{"compound": "α-cristobalite SiO2(101) with 4.9 single silanols per nm²", "system": "surface O atom (bonded to Si, and to V of the adsorbate; 0.3 Å below the adsorbate-free surface's top heavy atom) beside the adsorbed product of the step O-VO(OiPr)2* + H → O-VO(OiPr)* + iPrOH (earlier: VO(OiPr)3 binds at O-H and loses OiPr as iPrOH), coverage 0.61 per nm²", "method": "r2SCAN on r2SCAN+rVV10 geometries", "remark": "the product may have lower forms", "Bader charge of O (ground state) [e]": -1.45, "Bader charge of O (with the core hole, counting its charge) [e]": -0.83}